ordered AlP$_{0.5}$As$_{0.5}$ (P3m1) (+1.5% biaxial strain in the (0001) plane, other dimensions held) was studied in r²SCAN, where its lowest Γ-point phonon frequency excluding acoustic modes (imaginary reported as negative) equals 53.34 cm⁻¹, its direction-averaged optical dielectric constant equals 7.841, its polarization-averaged long-wavelength refractive index equals 2.800 and its birefringence (n$_e$ − n$_o$) equals -0.019.

Within PET-MAD-S 1.6 (machine-learned potential), 2H-CuInO$_2$ (-0.8% biaxial strain in the (11-20) plane) is found to have an E(ε) − E(0) of 1.448 meV per atom and a ⟨σ$_∥$⟩ (tension positive) of -2.144 GPa.

ordered InP$_{0.5}$As$_{0.5}$ (P$\bar{4}$m2) (-2% biaxial strain in the (100) plane) was studied in GFN1-xTB (tight binding), where its E(ε) − E(0) equals 6.062 meV per atom and its ⟨σ$_∥$⟩ (tension positive) equals -1.768 GPa.

Within PBE, Na$_2$PtO$_3$ (Fddd) (-2% biaxial strain in the (001) plane) is found to have a harmonic mean of the directional hole effective masses of 1.947 m0, an E(ε) − E(0) of 6.175 meV per atom and a ⟨σ$_∥$⟩ (tension positive) of -4.148 GPa.

Within PBEsol, Ag$_3$Sb$_3$Bi$_2$ (Pm) (at 1.5 GPa) is found to have an atomic volume of 24 Å3/atom.

Ba$_2$SbNbTe$_6$ (P$\bar{3}$m1) was studied in PBEsol, where its heat of formation equals -0.7 eV per atom.

Within PBE, TbRhSi3 (I4mm) (+0.75% biaxial strain in the (001) plane) is found to have a unit-cell edge length a of 4.208 Å, a c-axis length of 9.762 Å, a D$_{calc}$ of 6.651 g cm⁻³, a mean nearest-neighbour (NN) spacing of 2.499 Å, a minimum first-shell coordination distance d$_{min}$ of Si of 2.338 Å and a distance from silicon to the furthest atom in its first coordination sphere of 2.562 Å.

InGa2PBi2 (I-4m2) (-3% biaxial strain in the (001) plane) was studied in PBEsol, where its atomic volume equals 28 Å3/atom.